Calculated properties

| Crystal | Symmetry | Case | Functional | Remark | Result |
|---|---|---|---|---|---|
| HCOOH/Ir(211) with 1.6 acac nm⁻² preadsorbed | - | 1.82 nm² cell, acac: acetylacetonate | rev-vdW-DF2 | the layer rearranges into a lower form than its reference; the search may have missed a lower arrangement of the layer | Bader net charge Q_ads 0.01 e; change in work function due to adsorption -0.24 eV; upper end of the adsorbate's harmonic vibrational spectrum 3033 cm^-1 |
| aqueous-phase scission of the gallium–oxygen bond in Ga(OH)₂(H₂O)-OGa(OH)₂(H₂O) (a molecular model for Ga₂O₃) by H₃PO₄ | - | 3 further explicit waters, etchant at 1 mol/L, a path on which the metal first binds the new group | r²SCAN-D4/SMD//B3LYP-D4 | this method missed its lab check; the metal has fewer neighbors than in many solids, so may react far more easily than its film; the metal may hold too few waters; ωB97M-V's barriers on metals are below measured ones; forms with a further bridge, which can be much lower, were left out | Gibbs energy of activation at 25 °C taken as the largest increase from the reactants or any preceding minimum 24.9 kJ/mol; log10 of the pseudo-first-order Eyring rate constant per bond in s⁻¹ at 25 °C and 1 mol/L etchant 8.4 |
| unpassivated (110) face of rutile-structured SnO₂ | - | ordered monolayer of the thiol C12H23F3S (R-SH → RS* + H*, R = 12,12,12-trifluorododecyl, H* on a surface anion) | rev-vdW-DF2 | not checked against measurements; sensitive to the slab's thickness; a small difference, which magnifies errors | reaction energy per additional molecule as coverage goes from 2.33 to 3.11 nm⁻² (negative if favourable) -2.2 eV; reaction energy per additional molecule as coverage goes from 3.11 to 4.66 nm⁻² (negative if favourable) -0.8 eV |
| 5-layer WSe₂ with AbA BaB AbA BaB AbA stacking | - | sites lettered from the bottom, anions in capitals | optB86b-vdW | not checked against measurements; sensitive to the choice of valence shells | interlayer adhesion energy per interface 25.43 meV/Å² |
| 1.56 at.% Zn-substituted Si (Fd-3m, impurity density 7.7×10²⁰ cm⁻³) | - | periodic array of neutral dopants, at the undoped r2SCAN lattice, no spin-orbit coupling | r2SCAN | not checked against measurements | Fermi level position below the VBM in a rigid-band model of the undoped host with the same number of holes 0.396 eV; Fermi-level density of states N(EF) for the same number of holes in rigid host bands 6.3e+21 per eV per cm³ |
| clean m-ZrO₂(1̄11) | - | surface Zr atom (bonded to 6 O, and to N of the adsorbate; 1.1 Å below the adsorbate-free surface's top heavy atom) beside intact adsorbed HNMe2, coverage 0.75 per nm² | PBEsol ΔSCF on r²SCAN+rVV10 geometries | its lab check passed, but had no case like this; less sure for a transition metal in a compound | Zr 3d5/2 relative binding energy (substrate line set to zero) 0.08 eV |
| 4H polytype of SiC (P6₃mc) with vanadium substituted for 2.78% of its silicon atoms (1.3×10²¹ dopants per cm³) | - | periodic array of neutral dopants, site beside 4 C (quasi-cubic), at the undoped r2SCAN lattice, site symmetry m, no spin-orbit coupling | TASK on r²SCAN geometries | not checked against measurements; another form is close in energy, and other methods may prefer it | ΔEV on doping (host-core aligned) -0.086 eV; valence-band-edge spectral weight after doping 92 %; V character at the top of the valence band 1.3 %; minority-minus-majority spin splitting of the valence band maximum (VBM) 0.006 eV |
| Cu (copper) | Fm3̄m | cleavage through a sheet of Al on Cu sites in the (111) plane, 6.03 Al per nm² or 1 per 3 primitive cells of the plane, neutral cell, cut between atomic planes 2.06 Å apart | r2SCAN | not checked against measurements | relaxed W_sep (total for the two surfaces) 2.89 J/m^2 |
| oxidation of the In–As bond in the InAs cluster model In(OH)₂(H₂O)-AsH₂ by H₂O₂ in aqueous solution | - | 1 further explicit water, etchant at 1 mol/L, a second alternative to the lowest path found, multistep oxidation | r²SCAN-D4/SMD//B3LYP-D4 | this method missed its lab check; the metal has fewer neighbors than in many solids, so may react far more easily than its film; the metal may hold too few waters; ωB97M-V's barriers on metals are below measured ones | Gibbs energy of activation at 25 °C taken as the largest increase from the reactants or any preceding minimum 80.0 kJ/mol |
| As_Ti defect at a depth of 4.5 Å in Si-terminated C49-TiSi₂(021) | - | axes a < c < b, As relaxes off the site | rev-vdW-DF2 | the real surface would probably be partly covered by its own adatoms; metastable, as a structure with a displaced host atom lies lower | height of the arsenic atom over the uppermost atoms of the pristine surface -3.65 angstrom; off-center displacement of As 0.84 angstrom; As–Si nearest-neighbour distance 2.48 angstrom; As Bader charge -0.51 e; greatest distance moved by a host atom 0.64 angstrom |
| amorphous Al3O3N | - | reaction Al-N + HCl → Al-Cl + H-N of one molecule with one Al-N bond, at one 1.97 Å bond picked for a low transition state and for a low product, with the attacked Al bonded to 2 O and 2 N, and the leaving N to 4 Al at angles of 106°, 113° and 117° to the bond | PBE0-D3(BJ) on r²SCAN+rVV10 geometries | a learned potential made the glass | calculated electronic gap of the cell at k = 0 before the gas molecule enters 5.47 eV |
| otherwise H-passivated Ge(001)-2×1 surface | - | reaction F* + H* → HF(g) (recombinative desorption) at facing atoms of two dimer rows (Ge-F and Sn-H), 2.56 nm² cell | r²SCAN+rVV10 | - | change in activation barrier due to zero-point energy -0.09 eV |
| TiAl₃ (titanium trialuminide) | I4/mmm | dissolved K, rich limits set by the pure elements or spontaneous vacancies, ignoring other compounds | optB86b-vdW on r²SCAN geometries | the same calculation in r2SCAN missed its lab check | Q (V_Al mechanism, equilibrium, Ti-rich, from the most stable site) 2.61 eV; activation energy for Al-vacancy-mediated diffusion at equilibrium under Al-rich conditions, referenced to the most stable site 4.42 eV |
| gaseous ZnH(OiPr) | - | name: hydrido(isopropoxo)zinc | binary-encounter-Bethe (BEB) theory on Hartree-Fock orbitals with an ωB97M-V threshold | not checked against measurements | electron collisional ionisation rate coefficient in a Maxwellian plasma with kT_e = 2 eV 2.3e-16 m³/s; electron collisional ionisation rate coefficient in a Maxwellian plasma with kT_e = 3 eV 2e-15 m³/s; electron collisional ionisation rate coefficient in a Maxwellian plasma with kT_e = 5 eV 1.4e-14 m³/s |
| tetragonal (P42/nmc) Hf0.25Zr0.75O2 with Gd on 6.25% of the cation sites and compensating vacancies on 1.56% of the O sites | - | stress-free, one quasi-random Zr23Hf7Gd2O63 cell | LDA | not checked against measurements | short lattice constant of the pseudocubic cell 5.046 angstrom; intermediate pseudocubic lattice parameter 5.062 angstrom; longest pseudocubic lattice parameter 5.092 angstrom |
| Al(CH3CH(CH2)CH3)3 adsorbed on Al-terminated RuAl(100) precovered with 1.9 acac per nm² | - | 1.61 nm² cell, acac: acetylacetonate | r²SCAN+rVV10//rev-vdW-DF2 | the same calculation in rev-vdW-DF2 missed its lab check on clean surfaces; it binds differently on the clean surface | ΔΔE_ads vs. clean surface (positive = weaker binding) 0.08 eV |
| (100)-oriented orthorhombic Hf₀.₅Zr₀.₅O₂ on amorphous SiO₂ | - | added Al atom (bonded to 4 O at 1.83 to 1.96 Å and 1 Si at 2.53 Å; 1.5 Å into the orthorhombic Hf0.5Zr0.5O2 from the interface) at an O vacancy with 2 Al in place of Hf and Zr beside it (charge -2; 1.0 Å into the orthorhombic Hf0.5Zr0.5O2 from the interface) in a stack | PBEsol ΔSCF on HSE06 geometries | atoms' shifts narrowly missed their lab check; one small model of the interface; the alloy is an ordered stand-in | core-level Al 2p binding energy (from the valence band maximum of orthorhombic Hf0.5Zr0.5O2, calibrated to one measured line) 71.72 eV |
| CoSi (cobalt monosilicide) | P2₁3 | H trapped at a vacancy of Co | RPBE on rescaled r²SCAN geometries | not checked against measurements | log₁₀ cv for 50% H trapping at 100 °C (cv in vacancies per host atom) -4.3; log₁₀ cv for 50% H trapping at 400 °C (cv in vacancies per host atom) -2.8; log₁₀ cv for 50% H trapping at 800 °C (cv in vacancies per host atom) -2.1 |
| MgO (magnesium oxide) | - | vacant oxygen site adjacent to boron on the magnesium site (Va(O)–B(Mg)), charge 0, spin 1/2, about Cs symmetry, nucleus: B with 2 O at 1.50 Å and 3 Mg at 2.48 to 2.51 Å, part of the defect and with the most spin | r²SCAN on HSE06 geometries | - | ¹¹B nuclear quadrupole coupling eQV_zz/h -1.61 MHz; N↑ − N↓ in the atom's Voronoi cell 0.495 electrons |
| amorphous indium gallium oxide with an atomic In:Ga ratio of 1:1 | - | O atom (bonded to 3 In; 3.00 Å from the defect) at an O vacancy holding one H (charge -1; as H on metal; the missing O was bonded to 2 In and 2 Ga; nearest metals Ga at 2.3 Å, In at 2.3 Å, Ga at 2.5 Å, In at 2.7 Å and Ga at 2.8 Å) | LAK on r²SCAN geometries | such values missed their lab check; a learned potential made the glass; it may ionize in a larger cell; metals trap two of the electrons, and in HSE06 such forms are almost never as stable as charge +1 | ¹⁷O quadrupolar coupling constant C_Q 3.81 MHz |
| amorphous indium gallium zinc oxide with an atomic ratio of In:Ga:Zn = 3:1:2 | - | O atom (bonded to 3 In and 1 Zn; 3.06 Å from the defect) at interstitial H (charge -1; as H on metal; nearest metals Zn at 1.7 Å, In at 1.8 Å, In at 2.8 Å, In at 2.8 Å and Ga at 3.4 Å) | HSE06 on r²SCAN geometries | such values missed their lab check; a learned potential made the glass; usually not the lowest form at this charge; the sign means little, as η is near 1 | ¹⁷O quadrupolar coupling constant C_Q 1.85 MHz |
| Pt monomer on Mo(100) | - | - | RPBE | the same calculation in r2SCAN+rVV10 missed its lab check on barriers; probably depends on the cell's size | adatom–surface atom exchange barrier, Eex 0.955 eV |
| N on O's site in amorphous In-Zn oxide (In:Zn = 1:5) | - | at an O site originally bonded to Zn at 2.08 Å, Zn at 2.08 Å, In at 2.20 Å, In at 2.31 Å | HISS | a learned potential made the glass; not checked against measurements, and a related check on crystals missed; a single hole may be bound too weakly; one site in one model; includes a lasting rearrangement of the glass | defect correlation energy U_eff -0.39 eV |
| amorphous Ga-Zn oxide (Ga:Zn = 1:2) | - | Ga atom (bonded to 4 O; 3.66 Å from the defect) (the higher in coupling of 2 such) at interstitial H (charge -1; as H on metal; nearest metals Ga at 1.6 Å, Ga at 2.4 Å, Zn at 3.0 Å, Zn at 3.2 Å and Zn at 3.3 Å) | r2SCAN | such values missed their lab check; a learned potential made the glass; usually not the lowest form at this charge; includes a lasting rearrangement of the glass | NQCC C_Q for Ga-71 14.5 MHz; electric-field-gradient (EFG) asymmetry η 0.38 |
| Sr-Si co-doped h-BN-like AlN (8.33% Sr, 8.33% Si of cation sites), constrained to be planar | - | stress-free, one quasi-random Al40Sr4Si4N48 cell | LDA | not checked against measurements | lattice parameter a 3.348 angstrom; unit-cell parameter c 4.206 angstrom |
| MgZnO₂ (space group 26, Pmc2₁) with an Ga concentration of 6.6×10²⁰ cm⁻³ on Mg sites (3.12% of them) | - | ordered alloy, periodic array of neutral dopants, at the undoped r2SCAN lattice, no spin-orbit coupling | r2SCAN | the same calculation in HSE06 missed its lab check | conductivity effective mass along a for the undoped host with rigid bands filled to the same electron concentration 0.429 m_0; Drude optical mass parallel to b for the undoped host bands rigidly filled with the same number of conduction electrons 0.448 m_0; optical effective mass along the c axis (undoped host, rigid bands, same electron concentration) 0.439 m_0 |
| monoclinic hafnium oxide | P2₁/c | zirconium on the hafnium site adjacent to silicon on the hafnium site (Zr(Hf)–Si(Hf)), charge -1, spin 1/2, about C1 symmetry, nucleus: Hf with 7 O at 2.03 to 2.24 Å, 3.46 Å from the atom with the most spin | HSE06 | - | N↑ − N↓ in the atom's Voronoi cell 0.009 electrons; p-projected spin magnetization within the atom's PAW sphere 0.001 electrons; integrated d spin density inside the atomic PAW sphere 0.009 electrons |
| amorphous gallium zinc oxide with an atomic Ga:Zn ratio of 1:1 | - | O atom (bonded to 1 Ga and 2 Zn; 3.31 Å from the defect) at interstitial H (charge +1; as a hydroxyl; nearest metals Zn at 2.5 Å, Ga at 2.5 Å, Zn at 2.5 Å, Zn at 2.6 Å and Ga at 2.8 Å) | r2SCAN | not checked against measurements; a learned potential made the glass; includes a lasting rearrangement of the glass; without the cell's charged background, about 0.2 eV higher per unit of positive charge; with the core hole its sign may differ | O 1s binding energy shift without final-state effects, relative to the O average in the defect-free film -0.57 eV; O 1s binding energy shift in the initial-state approximation, relative to the same atom without the defect 0.04 eV |
| SiHCl3 adsorbed on bare wurtzite ZnO(10-10) | - | coverage 0.75 per nm², intact | HSE06-D3//r²SCAN+rVV10 | not checked against measurements; at best metastable, as a reacted form is lower in r2SCAN+rVV10 | adsorption energy (negative if bound) -2.19 eV |
| polar orthorhombic Hf₀.₅Zr₀.₅O₂ (space group 29) with cation-site Y at 12.5% and compensating O vacancies on 3.12% of the O sublattice | - | clamped to the polar phase's (111) plane at 0% biaxial strain, in its own lowest orientation, one quasi-random Hf14Zr14Y4O62 cell | LDA | not checked against measurements | short lattice constant of the pseudocubic cell 5.042 angstrom; intermediate pseudocubic lattice parameter 5.085 angstrom; longest pseudocubic lattice parameter 5.188 angstrom |
| clean Pt(111) | - | ordered monolayer of the alkyne C12H5F17 (R-C≡CH → RCC* + ½ H2, R = 1H,1H,2H,2H-perfluorodecyl), 3.75 molecules per nm², 1 per cell | rev-vdW-DF2 | this kind of calculation missed its lab check; such changes were mostly too negative | overlayer-induced change in work function ΔW -0.50 eV |
| the reaction 2 Ni(EtCp)2(g) + 3 Al(CH3)3(g) → Ni2Al3(s) + 4 cyclo[C(CHCH3)CHCHCHCH](g) + 5/4 C2H4(g) + 13/2 CH4(g) | - | - | ωB97M-V with measured sublimation enthalpies and rev-vdW-DF2's formation energy of the solid | this method missed its lab check | ΔH_rxn(298 K) -2.21 eV |